Task: estimate the PET-MAD-S 1.6 (machine-learned potential) result for ZrHfO4 in I-4m2, #119 (biaxially strained by +0.75% in the (001) plane).
Answer: energy relative to the unstrained cell 1.339 meV/atom and mean in-plane stress, positive in tension 2.013 GPa

Q: What does PBEsol give for La6AsP2Sb3 in C2/m, #12?
A: The volume is 30.3 Å³ per atom.

Q: What does LDA give for NbFeAs in F-43m?
A: The calculated smallest direct gap is 1.359 eV.

Task: estimate the LDA result for Sc3WRu4 in P4/mmm.
Answer: energy of formation -0.46 eV per atom

Task: estimate the r2SCAN result for IrPS in P2_13, #198.
Answer: static permittivity 15.6

Task: estimate the r2SCAN result for Zn2Hg3S5 in R3m, #160 (remark: doubtful).
Answer: mean lattice thermal conductivity at 300 K 0.706 W/(m K), lattice thermal conductivity along the c axis at 300 K 0.363 W/(m K) and mean lattice thermal conductivity at 300 K with a single isotope of each element 0.715 W/(m K)

Task: estimate the r2SCAN result for MgGeBi2 in I-42d, #122.
Answer: volume 34.4 Å³ per atom

Q: What does TASK give for ScGaAl2N4 in P2/m?
A: The calculated band gap is 2.70 eV.